DFT results

MgScCu4 (F-43m), on the lattice of MgYCu4; WC; DOS within ~0.2 eV of E<sub>F</sub> 0.538 states/eV per atom
TiSn<sub>2</sub>Se<sub>6</sub> (No. 12), lattice parameters set to HfSn<sub>2</sub>Se<sub>6</sub> values; r2SCAN+D3(BJ) (remark: without LO-TO splitting); highest Γ-point phonon frequency 261 cm-1
InAlP<sub>2</sub> (No. 160), (11-20) biaxial strain, ε = +3%; DFT-LDA; strain energy 19.34 meV atom⁻¹; mean biaxial stress (tension positive) 4.493 GPa
V6Ga2C (Immm); r²SCAN (remark: doubtful: the cell is unstable against strain in DFT); compression modulus 199 GPa
wurtzite SiGe; HSE; calculated smallest valence-to-conduction band gap at the same k-point 1.069 eV
CaSnSe<sub>2</sub> (No. 166); r²SCAN; average volume per atom 27.2 A^3/atom
Cs<sub>2</sub>ZnF<sub>5</sub> (No. 123), (001) biaxial strain, ε = -2%; WC (remark: doubtful: the average over energy may be far from the value at the Fermi level itself, and can even change the other way); DOS within ~0.2 eV of E<sub>F</sub> 0.852 states/eV per atom
InSiTe<sub>2</sub>S (No. 5), pressure: 1 GPa; r2SCAN+D3(BJ); minimum optical phonon frequency ω<sub>min</sub> at the Γ point (imaginary modes negative) 40.44 cm-1
BaScCuSe3 (Cmcm); HSE; calculated E<sub>gap</sub> 1.46 eV
BaGaNbO<sub>5</sub> (No. 15); r²SCAN; average electron effective mass 1.04 m_0
IrPtGe (F-43m); GGA-PBEsol; formation enthalpy -0.25 eV/atom
V<sub>3</sub>C<sub>2</sub>N (No. 71), (001) biaxial strain, ε = +0.5%; GFN1-xTB (tight binding); average volume per atom 8.7 A^3/atom